| crystal | space group | case | functional | band gap of the paramagnetic state from DMFT [eV] | largest long-lived local moment of the paramagnet along a single axis from dynamical mean-field theory [Bohr magnetons] | largest equal-time local moment ⟨m_z²⟩^(1/2) from dynamical mean-field theory (DMFT) [Bohr magnetons] |
|---|---|---|---|---|---|---|
| MnTiTe₂ | #166 | double counting: fixed, bands: pbesol, kelvin: 600 | PBEsol+DMFT at 600 K with a fixed double counting, paramagnetic | 0.0 | 4.12 | 4.18 |